Al2Cd (I4/mmm) was studied in rev-vdW-DF2, where its average volume per atom equals 19.1 Å^3/atom.
copper zinc aluminum antimonide (CuZnAlSb2) (Pmmm, orthorhombic) was studied in GGA-PBE, where its calculated density equals 6.095 g/cc, its average nearest-neighbor distance ⟨dNN⟩ equals 2.693 Å, its a-axis lattice constant equals 3.175 Å, its cell parameter along the b axis equals 4.021 Å, its cell length c equals 8.526 Å and its mean Sb-site bond distance (CN = 6) equals 2.899 Å.
Within PET-OMat-S (machine-learned potential), the Sc-Ta-Cd compound Sc3Ta3Cd2 (P-4m2, tetragonal) ((100) biaxial strain, ε = -1%) is found to have an average volume per atom of 20.1 Å^3/atom.
titanium zirconium molybdenum carbide (Ti2ZrMoC4) (C2/m, monoclinic) ((001) biaxial strain, ε = -1%) was studied in GGA-PBE, where its average volume per atom equals 10.7 Å^3/atom.
Within GFN1-xTB (tight binding), O8SiTi3 (C2/m, monoclinic) (remark: doubtful) is found to have an effective mass of electrons of 1.63 m_e.
indium gallium aluminum nitride (InGa4AlN6) (P3m1, trigonal) was studied in GFN1-xTB (tight binding), where its isotropic shear modulus μ (Hill approximation) equals 46.50 GPa, its E_VRH equals 119.8 GPa, its C11 equals 161.4 GPa, its C12 equals 63.49 GPa, its C13 equals 52.55 GPa and its C33 equals 191.5 GPa.
As3Ga6P2Sb (P3m1, trigonal) was studied in r²SCAN, where its near-Fermi-level density of states (DOS, window half-width ≈ 0.4 eV) equals 0.391 states/eV per atom.
Within GGA-PBE, titanium vanadium carbide (Ti2V6C5) (R-3m, rhombohedral) is found to have a net magnetic moment μ of 0.00 Bohr magnetons per atom.